DFT results

Crystal, System, Theory, Remark, Average barrier to domain-wall displacement by one step with the wall constrained to stay planar [mJ/m²]
(100) 180° DW in the tetragonal phase of Pb0.667Sr0.333TiO3, single random configuration of 180 sites, LDA on r²SCAN+rVV10 geometries, not checked against measurements; its three steps pass no Sr; may not be converged with the cell's length, 35